{"formula": "BiLi6RbO6", "sg": "R-3m, rhombohedral", "xc": "HSE06", "theoretical band gap [eV]": 3.24}
{"formula": "UNaK2Te4", "sg": "P2/m, monoclinic", "xc": "r²SCAN+rVV10", "theoretical band gap [eV]": 0.45}
{"formula": "CaOHI", "sg": "C2/m, monoclinic", "xc": "HSE06", "theoretical band gap [eV]": 4.94}
{"formula": "La2CaSe4", "sg": "P2/m, monoclinic", "xc": "r²SCAN+rVV10", "theoretical band gap [eV]": 1.61}